First-principles data

| crystal | space group | case | method | result |
|---|---|---|---|---|
| NbTaLi2O6 | No. 146 | +2.4% uniaxial strain along [0001] | MACE-MPA-0 (machine-learned potential) | strain energy per atom 3.666 meV per atom; stress along the uniaxial loading direction (positive for tension) 4.574 GPa |
| Ni3PtGe2Si2 | No. 6 | +1.5% biaxial strain in the (001) plane, other dimensions held | SevenNet-l3i5 (machine-learned potential) | strain energy per atom 6.035 meV per atom; avg. in-plane stress (+ = tension) 4.547 GPa |
| GaInSSe | No. 156 | +2.4% biaxial strain in the (0001) plane | MACE-MPA-0+D3(BJ) (machine-learned potential) | strain energy per atom 9.094 meV per atom; avg. in-plane stress (+ = tension) 2.248 GPa |
| TaNbS8 | P422 | +3.6% shear strain between [100] and [001] | PET-MAD-S 1.6 (machine-learned potential) | strain energy per atom 3.398 meV per atom; shear component of the stress tensor 1.584 GPa |
| HZO (HfZrO4) | No. 7 | -2.4% biaxial strain in the (001) plane, other dimensions held | vdW-DF | strain energy per atom 19.83 meV per atom; avg. in-plane stress (+ = tension) -11.52 GPa |
| Cd2Ru2LaB | No. 123 | +4.5% biaxial strain in the (001) plane, other dimensions held | PET-MAD-S 1.6 (machine-learned potential) | strain energy per atom 61.61 meV per atom; avg. in-plane stress (+ = tension) 10.88 GPa |
| TlMgH3 | No. 221 | +1% biaxial strain in the (110) plane | GGA-PBE | strain energy per atom 0.600 meV per atom; avg. in-plane stress (+ = tension) 0.883 GPa |
| Si7C | No. 215 | -0.8% biaxial strain in the (111) plane | Tersoff (force field) | strain energy per atom 1.702 meV per atom; avg. in-plane stress (+ = tension) -2.024 GPa |
| orthorhombic zinc silicon nitride | - | -1% uniaxial strain along [001] | PET-MAD-S 1.6 (machine-learned potential) | strain energy per atom 1.272 meV per atom; stress along the uniaxial loading direction (positive for tension) -3.927 GPa |
| B1 lithium bromide | - | +5.4% shear strain between [001] and [110] | r²SCAN | strain energy per atom 3.984 meV per atom; shear component of the stress tensor 1.151 GPa |
| cubic strontium fluoride | - | +1.6% biaxial strain in the (110) plane | GGA-PBEsol | strain energy per atom 2.541 meV per atom; avg. in-plane stress (+ = tension) 1.906 GPa |
| defect chalcopyrite zinc indium selenide | - | -1% biaxial strain in the (001) plane | PET-OMAD-S (machine-learned potential) | strain energy per atom 0.807 meV per atom; avg. in-plane stress (+ = tension) -0.498 GPa |